Calculated properties

1. Na5Mn2AlF12 [P-1]: a learned potential, harmonic, on a structure that the potential relaxed and DFT didn't minimum optical mode frequency at Γ from a machine-learning force field (MLFF, imaginary modes negative) 52 cm^-1, highest Γ-point phonon frequency without LO-TO splitting (machine-learning potential) 648 cm^-1, lowest phonon frequency at cell-doubling wavevectors from a machine-learning potential (negative if imaginary) 33 cm^-1, highest phonon frequency from a machine-learned interatomic potential 682 cm^-1, first phononic band gap edge ratio from a machine-learned interatomic potential (upper/lower, 1 when there is no gap) 1.08, ZPE (MLIP) 48.7 meV atom⁻¹